Simulation summary

HSE12s run on Sc₃Ga, (10-10) film, ca. 11 Å thick, outermost scandium exchanged for magnesium finished: N(E) within ~0.2 eV of EF = 0.672 states/eV per atom